DFT results

With DFT-r2SCAN, we obtain for CrNiRhPt intermetallic in Pmmm a saturation magnetization of 0.32 T and a spin polarization of the density of states at the Fermi level of 79 %.
With DFT-r2SCAN, we obtain for Sc₂IrPt intermetallic in P4/mmm a volume per atom of 17.1 Å3/atom.
Calculations on InTiSe2 in R3m with DFT-r2SCAN yield a DOS at the Fermi level of 0.58 per eV per atom.
With DFT-r2SCAN, we obtain for YRh3Zn2 in P6/mmm a Re(ε) at 633 nm of -12 and an Im(ε) at 633 nm of 17.
Calculations on Sr₃Ni₂ intermetallic in Cmmm with DFT-r2SCAN yield a Re(ε) at 633 nm of -1.3 and an Im(ε) at 633 nm of 13.
With DFT-r2SCAN, we obtain for YPt₂Si (yttrium platinum silicide) in Pnma a formation enthalpy of -1.24 eV atom⁻¹.
Calculations on Ti₄WZn₃ intermetallic in P4/mmm with DFT-r2SCAN yield a Drude plasma energy ħΩ_p of 2.91 eV, an rms Fermi velocity ⟨v_F²⟩^(1/2) of 3.00 ×10⁵ m/s, a ρλ of 18.6 ×10⁻¹⁶ Ω m², a minimum plasma frequency of 2.10 eV, a max. plasma freq. of 3.24 eV and a resistivity–mean free path product along the best axis of 15.3 ×10⁻¹⁶ Ω m².
With DFT-r2SCAN, we obtain for ordered Sr₀.₇₅Ca₀.₂₅F₂ in I4/mmm an energy offset between the first and second valence bands of 0.00 eV.
Calculations on YIrGaAl₄ intermetallic in P4/mmm with DFT-r2SCAN yield a NN Ir–Al separation of 2.52 Å, a NN Ga–Al separation of 3.01 Å and a NN Y–Al separation of 3.01 Å.
With DFT-r2SCAN, we obtain for Pd₈Ga₂Al intermetallic in Immm a CIE 1976 lightness of 82, a CIELAB red-green coordinate a* of -1, a b* (CIELAB color) of 1 and a chroma (C*ab) of 1.
With DFT-r2SCAN, we obtain for Ca₂Zn₇ intermetallic in R-3m an interband ε2 at 0.5 eV of 145, an interband ε2 at 0.75 eV of 55, an interband ε2 at 1 eV of 35, an interband ε2 at 1.25 eV of 26, an interband ε2 at 1.5 eV of 25 and an interband ε2 at 2 eV of 15.
With r2SCAN+U, we obtain for Ti₃Mn₅Ca₃Sr₅O₂₄ in P1 a hole mass along the a-axis of 1.7 m₀, a mh* (∥ b) of 2.7 m₀ and a hole effective mass along the c axis of 4.7 m₀.